With r²SCAN, we obtain for the (010) MgHf2N3 surface in Pnma, No. 62 a γ_surf of 1.5 J m⁻².
With r²SCAN, we obtain for the (110) In11S16 surface in P-4m2, No. 115 a γ_surf of 0.3 J m⁻².
With r²SCAN, we obtain for the (311) full-Heusler Fe2TiSi surface (spin polarisation off) a γ_surf of 3.7 J m⁻².
With r2SCAN+rVV10, we obtain for the (101) Ga4GeSb2Se surface in I-42m, No. 121 a γ_surf of 0.7 J m⁻².
With r²SCAN, we obtain for the (11-21) NaAg3Al2 surface in P6/mmm, No. 191 a γ_surf of 0.9 J m⁻².
Calculations on the (210) zinc blende gallium bismide surface in F-43m, No. 216 with r2SCAN+rVV10 yield a γ_surf of 0.6 J m⁻².
Calculations on the (100) Rb2HfS4 surface in Pbca, No. 61 with r2SCAN+rVV10 yield a γ_surf of 0.5 J m⁻².
Calculations on the (001) HgCdPCl surface in Pmma, No. 51 with r2SCAN+rVV10 yield a γ_surf of 0.2 J m⁻².